First-principles data

r2SCAN+U+rVV10 gives SnMnCs2Cl6 in Fm-3m an electrons per atom (filled shells, Cs 5p) of 6.0, a band centre from the valence band top (filled shells, Cs 5p) of -7.70 eV, an electrons per atom (filled shells, Mn 3d) of 5.2, a band centre from the valence band top (filled shells, Mn 3d) of -3.59 eV, an electrons per atom (filled shells, Sn 5s) of 1.9 and a band centre from the valence band top (filled shells, Sn 5s) of -4.84 eV.

DFT (r2SCAN) gives Au2NiTe2 in Ibam an electrons per atom (filled shells, Te 5p) of 4.3 and a band centre from the Fermi level (filled shells, Te 5p) of -4.07 eV.